First-principles data

- GaNRuSr₂ (space group P4/mmm): HSE06 calculated band-gap energy 0.00 eV
- KLaSe₂ (space group P3̄m1): GW (G₀W₀@HSE06) calculated band-gap energy 3.72 eV
- MgCd2Se3 (space group P-3m1), on the lattice of MgCd2S3: HSE06 calculated band-gap energy 1.09 eV
- AsGa₄P₃ (space group P3m1), +0.5% isotropic strain within the (112̄0) plane: PBEsol calculated band-gap energy 0.92 eV [lab value: GaP0.75As0.25 (alloy, F-43m): band gap = 2.12 eV (300 K, indirect, single-crystal epitaxial film, optical measurement)]
- S₅SeSn₂Zr (space group P3m1), +0.8% isotropic strain within the (0001) plane: LDA calculated band-gap energy 0.54 eV
- Cd₄SSeTe₂ (space group P3m1): LDA (remark: doubtful: the gap is so narrow that the bands may be crossed or inverted) calculated band-gap energy 0.03 eV
- HfIrLiSi (space group F4̄3m): HSE06 calculated band-gap energy 2.48 eV
- Ga₃Ge₃S₂Sb₃Se (space group P31m): r2SCAN+D3(BJ) calculated band-gap energy 0.67 eV
- CdS₂Se₂Zn₃ (space group R3m), in the MgZn₃S₂Se₂ lattice: HSE06 calculated band-gap energy 1.89 eV
- pyrite-type MgSe₂: PBEsol calculated band-gap energy 1.61 eV
- LaNiP (space group I4₁md): LDA calculated band-gap energy 0.00 eV
- CaIrTi (space group P4/nmm): SOGGA11 calculated band-gap energy 0.00 eV